Calculated properties

When ordered LaAl2Sn0.5Si1.5 (Amm2, #38) is calculated with mBEEF, the enthalpy of formation is -0.33 eV atom⁻¹.
We ran MACE-MPA-0+D3(BJ) (machine-learned potential) on ordered TiPtGe0.6Si0.4 (R3m, #160) and found that its enthalpy of formation is -0.88 eV atom⁻¹.
We ran r2SCAN+rVV10+SOC on the Sc4RhInGa2(11-20) surface (R-3m, #166) (thickness t = 4.7 Å) (remark: doubtful: it includes the strain energy of another functional's geometry) and found that its surface formation energy is 1.29 J/m^2.
When a neutral Rh-on-V antisite in VRh7 (Fm-3m) (32-atom cell, Rh-rich) is calculated with PBEsol, the formation energy E_f is 0.00 eV.
We ran r2SCAN on the Zr2AuAl2(100) surface (P4/mbm, #127) (thickness t = 16.4 Å) and found that its WF is 3.78 eV.
When a neutral vacancy on the Ta sublattice (V(Ta)) (site 1 of 3) in HfTa5C5 (C2/m, #12) (33-atom supercell) is calculated with BEEF-vdW, the electronic density of states near the Fermi level (within about 0.4 eV) is 0.298 states/eV per atom.
We ran optB88-vdW on a slab model of the (110) surface of YScIrZn (thickness ~10 Å, Hf replacing the outermost Sc atoms) and found that its WF is 2.99 eV.
When Si2CGe (Fmm2, #42) is calculated with PET-OMat-S (machine-learned potential), the enthalpy of formation is 0.35 eV atom⁻¹.
We ran HSE06 on the ordered Cs0.5Rb0.5ZnP(11-20) surface (P-3m1, #164) (thickness t = 6.1 Å) and found that its surface formation energy is 0.40 J/m^2.
We ran r2SCAN on the YbMgGe(100) surface (Pnma, #62) (thickness t = 14.4 Å) and found that its electronic density of states near the Fermi level (within about 0.2 eV) is 3.078 states/eV per atom.
We ran SOGGA on the Ta3Nb8(001) surface (C2/m, #12) (thickness t = 18.6 Å) and found that its electronic density of states near the Fermi level (within about 0.2 eV) is 1.368 states/eV per atom.
When a neutral W vacancy (next to 8 Ti and 6 W) in TiW (Pmmn) (32-atom cell, Ti-rich) is calculated with OFR2 (remark: doubtful: it includes the strain energy of another functional's geometry), the formation energy E_f is 4.76 eV.